CeScMn4 (I-4m2, tetragonal) / r2SCAN meta-GGA / E_form: -0.04 eV/atom
P3N3Br6 (R3m) / r²SCAN+D4 / E_form: -0.38 eV/atom
LiFeF3 (Fddd, orthorhombic) / r²SCAN+U / E_form: -2.74 eV/atom
Rb3Co4O8 (P-4, tetragonal) / r²SCAN+U / E_form: -1.29 eV/atom
In2ZrCl6 (Fm-3m) / DFT (PBE) / E_form: -1.45 eV/atom
Li2CaPb (Fm-3m, cubic) / DFT (PBE) / E_form: -0.42 eV/atom
SrAuP (P6_3/mmc, hexagonal) / HSE06 hybrid DFT / E_form: -0.98 eV/atom
K2LiCoH6 (P-3m1, trigonal) / DFT (PBE) / E_form: -0.31 eV/atom